r²SCAN+rVV10 gives Ge3(BF4)F5 (P21/c) a hole effective mass at 3° from the c* axis of 4.2 m_0, a mh at 3° to [100] of 12 m_0 and a mh* along b of 16 m_0.
r²SCAN+rVV10 predicts that AgTaO(SeO3)2 (Cmcm) has a mh* along b of 4.6 m_0 and a hole effective mass along c of 5.2 m_0.
r²SCAN+U gives W2ZnBa3O9 (#5) a mh* along b of 2.7 m_0, an effective hole mass 21° away from the [10−1] direction of 4.8 m_0 and a mh* along [101] of 5.4 m_0.
r²SCAN+U predicts that CsFe3Se2O6F6 (#164) has an in-plane (ab) hole effective mass of 1.2 m_0.
r²SCAN+U+rVV10 gives VCdI4 (#12) a mh* along b of 0.89 m_0, an effective mass of holes at 28° to the bc-plane normal of 5.9 m_0 and an effective hole mass 15° away from the [10−1] direction of 43 m_0.
r²SCAN+rVV10 gives BiCs4SbCl12 (#141) an in-plane (ab) hole effective mass of 3.2 m_0 and a hole effective mass along c of 1.4 m_0.
r²SCAN+rVV10 predicts that C17H18N2S2 (P-1) has an effective hole mass 9° away from the [10−1] direction of 3.1 m_0, an effective hole mass 15° away from the [101] direction of 4.9 m_0 and a hole effective mass mh* at 9° from the b* axis of 9.4 m_0.
r²SCAN+rVV10 gives Y3ErNa4Se8 (#166) an in-plane (ab) hole effective mass of 0.57 m_0 and a hole effective mass along c of 2.7 m_0.
r²SCAN+U gives VNa2F6 (#12) a hole effective mass at 21° from the c* axis of 8.0 m_0 and an effective hole mass 20° away from the [10−1] direction of 12 m_0.
DFT-r2SCAN predicts that Sc2Cu3CsS5 (#63) has an effective hole mass parallel to a of 0.72 m_0, a hole effective mass along c of 1.0 m_0 and a mh* along b of 3.0 m_0.
r²SCAN+U gives Mn2Ca3O7 (#63) a hole effective mass along c of 3.1 m_0, a mh* along b of 3.6 m_0 and an effective hole mass parallel to a of 22 m_0.
DFT-r2SCAN gives HgMgS2 (#156) an in-plane (ab) hole effective mass of 2.2 m_0 and a hole effective mass along c of 1.5 m_0.
r²SCAN+rVV10 predicts that C18H15ClN2O2 (#2) has an effective mass of holes at 7° to the bc-plane normal of 3.1 m_0 and an effective hole mass 6° away from the [011] direction of 10 m_0.
DFT-r2SCAN gives RhRaNaF6 (#149) an in-plane (ab) hole effective mass of 47 m_0 and a hole effective mass along c of 30 m_0.
r²SCAN+rVV10 gives AlBiBa2Te5 (#36) an effective hole mass parallel to a of 0.71 m_0, a hole effective mass along c of 0.77 m_0 and a mh* along b of 2.3 m_0.
r²SCAN+U gives NaCaMnO4 (Cmcm) an effective hole mass parallel to a of 4.2 m_0 and a mh* along b of 19 m_0.
DFT-r2SCAN gives TlV2S4 (Imm2) a hole effective mass along c of 2.4 m_0, a mh* along b of 2.5 m_0 and an effective hole mass parallel to a of 4.3 m_0.
r²SCAN+rVV10 gives AlGaZnTe3Se (#1) an effective hole mass 27° away from the [110] direction of 0.33 m_0, an effective hole mass 17° away from the [1−1−1] direction of 0.52 m_0 and an effective hole mass 15° away from the [1−11] direction of 2.4 m_0.
r²SCAN+rVV10 gives C13H15O4P (#4) a hole effective mass at 2° from the c* axis of 9.2 m_0, a mh* along b of 14 m_0 and a mh at 2° to [100] of 16 m_0.
r²SCAN+rVV10 gives ZrGa2Cl6 (#14) a hole effective mass at 14° from the c* axis of 1.2 m_0, a mh at 14° to [100] of 1.5 m_0 and a mh* along b of 8.1 m_0.
DFT-r2SCAN predicts that NbTaLi2S4 (#187) has an in-plane (ab) hole effective mass of 0.57 m_0 and a hole effective mass along c of 0.67 m_0.
r²SCAN+rVV10 predicts that Np2TlBr6 (#12) has an effective hole mass 5° away from the [10−1] direction of 1.3 m_0, a mh* along b of 3.8 m_0 and an effective hole mass 10° away from the [101] direction of 19 m_0.
r²SCAN+rVV10 gives AuCs4IBr2 (#10) a mh* along b of 2.6 m_0, an effective hole mass 8° away from the [10−1] direction of 9.8 m_0 and an effective hole mass 8° away from the [101] direction of 27 m_0.
r²SCAN+rVV10 gives CsS3 (#2) an effective hole mass 19° away from the [1−11] direction of 1.6 m_0, an effective hole mass 18° away from the [111] direction of 3.5 m_0 and an effective hole mass 34° away from the [10−1] direction of 6.2 m_0.
DFT-r2SCAN predicts that Fr2GeTe3O12 (#166) has an in-plane (ab) hole effective mass of 3.7 m_0 and a hole effective mass along c of 2.0 m_0.
r²SCAN+rVV10 gives U3Tl2CsS8 (#8) an effective hole mass parallel to a of 3.8 m_0 and a mh* along b of 9.8 m_0.
r²SCAN+rVV10 gives Cs5BiO4F2 (Amm2) an effective hole mass parallel to a of 1.4 m_0 and a mh* along b of 43 m_0.
DFT-r2SCAN gives Ti5La4Te3O24 (#1) an effective hole mass 20° away from the [101] direction of 4.1 m_0, an effective hole mass 8° away from the [1−1−1] direction of 9.9 m_0 and an effective hole mass 21° away from the [110] direction of 26 m_0.
r²SCAN+U gives SnMnGeO5 (#15) a mh* along b of 5.7 m_0, an effective mass of holes at 3° to the bc-plane normal of 12 m_0 and a m* of holes at 3° from the c-axis of 28 m_0.
r²SCAN+rVV10 gives Sn2TeS (#26) an effective hole mass parallel to a of 0.12 m_0, a mh* along b of 0.32 m_0 and a hole effective mass along c of 0.54 m_0.
r²SCAN+rVV10 predicts that C25H27N3O4 (#1) has a mh at 3° to [100] of 2.9 m_0 and a hole effective mass at 2° from the b axis of 6.8 m_0.
r²SCAN+rVV10 predicts that C26H30N4O9 (C2) has a mh* along b of 12 m_0.